First-principles data

formula  symmetry  case  functional  remark  nuclear quadrupole coupling constant of ¹⁷O [MHz]  net unpaired spin inside the atomic Voronoi polyhedron [electrons]
monoclinic zirconium dioxide  P21/c  N dopant on an O site paired with a Ga dopant on a Zr site, charge -1, spin 1/2, on the O site with 3 Zr at a mean 2.09 Å, about C1 symmetry, nucleus: O with 1 Ga at 1.93 Å and 2 Zr at 2.01 to 2.13 Å, 2.82 Å from the atom with the most spin  r2SCAN on HSE06 geometries  this charge is never the stable one  -1.81  0.012
monoclinic HfO2  P21/c  Ba on Hf's site next to interstitial Li, charge 0, spin 1/2, about C1 symmetry, nucleus: O with 1 O at 2.06 Å and 3 Hf at 2.13 to 2.30 Å, with the most spin  r2SCAN on HSE06 geometries  this charge is never the stable one  -8.14  0.570
α-aluminum oxide  R-3c  Si dopant on an Al site paired with a Hf dopant on an Al site, charge +1, spin 1/2, about C3 symmetry, nucleus: O with 1 Si at 1.68 Å and 3 Al at 1.91 to 2.10 Å, 1.68 Å from the atom with the most spin, mean of 3 alike  r2SCAN on HSE06 geometries  this charge is never the stable one  -3.37  0.023
HfZrO4  Pc  Al on Hf's site next to Y on Zr's site, polar orthorhombic phase, Hf and Zr in alternate (001) planes, charge -1, spin 1/2, about C1 symmetry, nucleus: O with 2 Hf at 2.02 to 2.22 Å and 1 Zr at 2.18 Å, 2.59 Å from the atom with the most spin  r2SCAN on HSE06 geometries  this charge is never the stable one  1.64  0.089